Relaxed structures from a DFT study of an extra Cl atom in amorphous Ti37Al27C36

They can include metastable forms, forms that only their symmetry keeps from distorting, and reference structures, such as a clean host or a free molecule. Many lattices were held, and may come from another functional. Learned potentials proposed many of the starting structures, and made any amorphous part.

A cell of the glass after its guest was taken out (30 Al, 40 C and 40 Ti atoms), relaxed in r2SCAN:
110
Lattice="11.3664 -0.0949 0.0507 -0.0929 10.8277 -0.1301 0.0489 -0.1298 11.0507" pbc="T T T"
Al 0.119 8.781 -0.06
Al 2.721 7.562 -0.043
Al 2.312 10.419 -0.049
Al 8.469 9.076 0.101
Al 6.548 0.872 0.233
C 10.273 1.79 0.178
Al 9.627 6.668 0.308
Al 9.379 3.891 0.362
Al 2.187 2.351 0.529
Ti 6.855 3.773 0.976
Al 4.796 8.888 1.083
C 5.473 2.271 1.243
Al 8.764 1.393 1.518
Ti 7.012 6.988 1.587
C 5.551 5.245 1.723
Ti 0.629 6.732 1.698
Ti 11.156 0.008 1.866
Ti 4.349 0.617 1.864
Ti 11.103 2.854 2.027
C 0.212 8.906 1.997
Ti 4.269 3.538 2.218
Ti 2.295 9.065 2.247
Ti 6.99 10.004 2.33
Ti 3.97 6.563 2.438
Al 1.969 4.573 2.586
C 5.915 8.272 2.642
Ti 9.629 8.495 2.646
C 9.133 10.565 2.55
C 0.027 4.909 2.788
Al 2.175 1.66 2.892
Al 6.397 2.181 3.15
Al 9.067 5.985 3.159
C 1.923 7.111 3.234
C 0.25 1.469 3.343
Al 8.629 3.399 3.339
C 5.786 0.379 3.461
C 2.938 10.729 3.47
Ti 6.216 5.099 3.686
C 10.376 4.35 3.779
C 8.547 9.983 3.799
Ti 4.657 9.512 3.994
Al 0.499 8.517 4.069
C 5.09 3.386 4.22
Ti 9.751 0.955 4.42
C 4.692 6.488 4.378
C 10.119 7.295 4.395
C 2.496 9.674 4.405
Ti 0.662 5.991 4.52
Ti 0.714 3.141 4.599
Ti 7.094 7.738 4.556
Ti 4.254 1.469 4.67
Ti 1.068 0.244 4.854
C 8.072 2.176 4.869
Ti 3.371 4.483 4.944
Ti 2.936 7.593 5.001
Ti 6.987 0.07 5.215
C 5.019 7.709 5.174
C 10.608 4.41 5.317
C 7.368 5.698 5.637
Ti 9.58 9.106 5.58
Ti 6.616 3.433 5.735
C 2.17 1.745 5.822
C 5.019 -0.07 6.054
C 2.039 5.981 6.08
Ti 9.596 6.068 6.054
C 10.73 0.116 6.217
C 2.025 3.121 6.244
C 7.457 8.996 6.228
C 7.961 1.611 6.252
Ti 5.305 5.986 6.348
Ti 9.34 3.213 6.524
C 3.273 5.641 6.671
Ti 5.412 8.896 6.815
C 7.844 4.92 6.88
Al 0.762 7.523 6.92
Ti 3.201 0.129 6.968
Ti 0.584 4.671 7.128
Ti 0.427 1.798 7.168
Al 5.602 1.516 7.291
Al 9.112 0.396 7.37
Ti 7.58 7.157 7.373
C 8.353 9.233 7.39
Al 0.341 10.009 7.447
Ti 3.243 3.466 7.927
C 10.779 6.318 7.884
C 10.559 3.187 8.187
C 5.651 6.905 8.157
C 4.01 1.425 8.525
Ti 3.605 6.196 8.637
Ti 9.833 8.134 8.632
Al 2.56 8.837 8.642
Ti 6.396 4.548 8.722
Ti 9.394 4.957 8.77
C 1.787 4.732 8.936
Al 7.46 9.994 9.053
Al 2.121 1.182 9.187
Al 9.327 2.012 9.364
Al 4.581 10.643 9.415
C 4.434 4.456 9.519
Ti 0.62 6.296 9.572
Al 5.281 8.159 9.641
Ti 0.416 3.424 9.816
C 8.038 3.52 9.909
C 6.811 2.879 9.973
Al 7.539 6.7 9.958
Al 11.031 0.063 10.072
Ti 4.851 2.532 10.227
C 10.762 4.969 10.695
Al 2.756 4.63 10.784
Al 5.17 5.748 10.948

A cell of the glass with one added Cl atom (30 Al, 40 C, 1 Cl and 40 Ti atoms), relaxed in r2SCAN:
111
Lattice="11.3664 -0.0949 0.0507 -0.0929 10.8277 -0.1301 0.0489 -0.1298 11.0507" pbc="T T T"
Al 2.755 7.629 -0.002
Al 0.177 8.803 0.023
Al 2.368 10.477 -0.019
Al 6.225 0.225 0.123
C 10.184 1.819 0.119
Al 8.549 9.063 0.213
Al 9.357 3.891 0.261
Al 9.754 6.678 0.435
Al 2.102 2.348 0.522
Ti 6.845 3.937 0.94
C 5.571 2.218 0.988
Al 4.789 8.881 1.272
Al 8.619 1.367 1.37
Ti 6.997 7.101 1.616
C 5.53 5.329 1.726
Ti 0.695 6.783 1.798
Ti 11.133 0.088 1.853
Ti 4.338 0.658 1.925
Ti 11.083 2.941 1.965
Ti 4.322 3.545 2.145
C 0.248 9.003 2.089
Ti 2.302 9.132 2.321
Ti 6.999 10.053 2.358
Ti 3.916 6.565 2.53
C 9.126 10.611 2.52
Al 2.019 4.526 2.574
Ti 9.664 8.533 2.669
C 0.119 4.92 2.841
C 5.976 8.321 2.786
Al 2.177 1.732 2.904
Al 6.434 2.203 3.047
Al 8.639 3.457 3.218
Al 9.022 6.042 3.213
C 0.224 1.551 3.294
C 1.964 7.179 3.318
C 5.797 0.427 3.475
C 3.04 -0.055 3.615
Ti 6.23 5.147 3.674
C 10.395 4.413 3.759
C 8.572 10.041 3.791
Al 0.524 8.517 4.143
Ti 4.678 9.562 4.084
C 5.12 3.417 4.151
Ti 9.73 1.02 4.394
C 4.707 6.521 4.438
C 10.13 7.32 4.407
C 2.538 9.762 4.502
Ti 4.28 1.54 4.633
Ti 0.697 3.196 4.569
Ti 0.727 5.997 4.562
Ti 7.087 7.786 4.618
Ti 1.026 0.291 4.77
C 8.086 2.277 4.778
Ti 3.435 4.517 4.961
Ti 2.973 7.628 5.104
Ti 6.997 0.116 5.239
C 5.043 7.748 5.246
C 10.609 4.465 5.301
Ti 9.618 9.145 5.556
C 2.128 1.764 5.74
Ti 6.616 3.465 5.678
C 7.394 5.75 5.681
C 5.041 -0.054 6.071
C 8.028 1.673 6.137
C 2.077 5.972 6.114
Ti 9.624 6.113 6.055
C 10.754 0.125 6.158
C 2.05 3.11 6.223
C 7.507 9.065 6.32
Ti 5.331 6.014 6.395
Ti 9.332 3.28 6.483
Ti 3.087 -0.061 6.725
C 3.306 5.657 6.732
C 7.862 4.945 6.91
Al 0.777 7.549 6.901
Ti 5.448 8.955 6.948
Ti 0.385 1.842 7.087
Ti 0.577 4.696 7.133
Al 9.136 0.453 7.232
Al 5.362 1.585 7.187
Ti 7.613 7.179 7.426
C 8.551 9.183 7.376
Al 0.298 10.041 7.426
Ti 3.226 3.589 7.926
C 10.825 6.333 7.897
C 10.514 3.215 8.172
C 5.691 6.939 8.191
C 3.831 1.504 8.442
Ti 3.657 6.284 8.702
Ti 9.949 8.11 8.668
Al 2.39 8.8 8.661
Ti 6.392 4.652 8.755
Ti 9.423 4.989 8.782
Cl 6.733 2.158 8.98
C 1.81 4.781 8.953
Al 2.008 1.209 9.093
Al 7.931 10.035 9.063
Al 4.215 10.605 9.117
C 6.012 9.986 9.227
Al 9.373 1.965 9.302
C 4.472 4.438 9.627
Ti 0.654 6.324 9.605
Ti 0.408 3.453 9.8
Al 5.606 8.148 9.783
Al 11.013 0.031 10.078
Al 7.716 6.572 10.066
C 7.906 4.426 10.188
Ti 4.552 2.486 10.264
Al 2.739 4.663 10.809
C 10.867 4.963 10.819
Al 5.108 5.862 10.993
